With r²SCAN+rVV10, we obtain for orthorhombic Na3Sr2EuBiP2 (Amm2) an occupied Bi 6p band center relative to the valence band maximum of -2.31 eV, an electron occupation of the 3p subshell per phosphorus atom of 4.6 and an occupied P 3p band center relative to the valence band maximum of -2.22 eV.
With r²SCAN+rVV10, we obtain for monoclinic NaLa2AgSe4 (P2/m) an occupied Se 4p band center relative to the valence band maximum of -1.88 eV.